DFT results

Crystal	Symmetry	Case	Theory	Remark	Result
cobalt monosilicide	P2₁3	V_CoV_Si	PBEsol	not checked against measurements	association energy (isolated defects minus complex) for Si vacancy and Co vacancy 0.30 eV
out-of-plane pair of neighboring O_Se substitutions in unsupported monolayer 2H-WSe₂	-	-	r2SCAN+rVV10	not checked against measurements	association energy (isolated defects minus complex) for neutral defects 0.22 eV
O_Te–V_Te complex with both defects in the same Te plane of free-standing monolayer 2H-MoTe₂	-	-	HSE06	not checked against measurements	association energy (isolated defects minus complex) for neutral defects 0.05 eV
Al₃Li	Pm3̄m	substitutional Li on the Al sublattice paired with a single Al vacancy	r2SCAN	not checked against measurements	association energy (isolated defects minus complex) for Al vacancy and Li on Al's site 0.09 eV
Al₂Y	Fd3̄m	substitutional Y on the Al sublattice paired with a single Al vacancy	PBEsol	not checked against measurements	association energy (isolated defects minus complex) for Al vacancy and Y on Al's site 0.52 eV
Ge on In's site beside a vacancy of Se in free-standing monolayer InSe	-	-	HSE06	not checked against measurements	association energy (isolated defects minus complex) for neutral defects 0.69 eV
Hf2Si	I4/mcm	Hf on Si's site paired with one Si vacancy	PBEsol	not checked against measurements	association energy (isolated defects minus complex) for Si vacancy and Hf on Si's site 0.79 eV
RhAl	Pm-3m	Rh-Al divacancy	PBEsol	not checked against measurements	association energy (isolated defects minus complex) for Al vacancy and Rh vacancy -0.22 eV
Zn_BV_N in an unsupported honeycomb BN monolayer (h-BN)	-	-	rev-vdW-DF2	not checked against measurements	association energy (isolated defects minus complex) for neutral defects 6.51 eV
vacancy of Se beside a vacancy of Se across the layer in free-standing monolayer GeSe (puckered)	-	-	r2SCAN+rVV10	the same atoms are lower as another defect; not checked against measurements	association energy (isolated defects minus complex) for neutral defects 0.53 eV
V_S–V_S vacancy pair (adjacent sites, same plane) in free-standing puckered ML GeS	-	-	r2SCAN+rVV10	the same atoms are lower as another defect; not checked against measurements	association energy (isolated defects minus complex) for neutral defects 0.16 eV
Cu3Al	Pmmn	Cu on Al's site paired with one Al vacancy, with the a axis shorter than b	RPBE	not checked against measurements; its lowest form is Cu vacancy plus 2 × Cu on Al's site	association energy (isolated defects minus complex) for Cu vacancy and 2 × Cu on Al's site 0.05 eV
osmium monosilicide	Pm3̄m	substitutional Os on the Si sublattice paired with a single Si vacancy	PBEsol	not checked against measurements; uses lower magnetic states in which it wasn't relaxed	association energy (isolated defects minus complex) for Si vacancy and Os on Si's site 0.30 eV
Rh2Si	Pnma	Rh-Si divacancy	r2SCAN	not checked against measurements	association energy (isolated defects minus complex) for Si vacancy and Rh vacancy 0.12 eV
trinickel silicide	Pm3̄m	substitutional Ni on the Si sublattice paired with a single Si vacancy	PBEsol	not checked against measurements; uses lower magnetic states in which it wasn't relaxed	association energy (isolated defects minus complex) for Si vacancy and Ni on Si's site 0.00 eV
Al₂Sc	Fd3̄m	substitutional Al on the Sc sublattice paired with a single Sc vacancy	RPBE	not checked against measurements	association energy (isolated defects minus complex) for Sc vacancy and Al on Sc's site -0.06 eV